Within DFT-r2SCAN, BiTi8O7 (Cmmm, #65) is found to have a shear modulus of 91 GPa and a Young's modulus of 231 GPa.

La2Co2Ag (P4/mbm, #127) was studied in DFT-r2SCAN, where its shear modulus equals 18 GPa and its Young's modulus equals 48 GPa.

Within r2SCAN+rVV10, CrTeCl (Pmmn, #59) is found to have a shear modulus of 18 GPa and a Young's modulus of 46 GPa.

Measurements on Cr2AlC (P63/mmc) find a shear modulus of 116 GPa (211 MAX phase) and a Young's modulus of 299 GPa (polycrystal, parallel to compaction direction, sample density 4.95 g/cm3). Cr2AlC MAX phase (P63/mmc) was studied in DFT-PBEsol, where its shear modulus equals 147 GPa and its Young's modulus equals 355 GPa.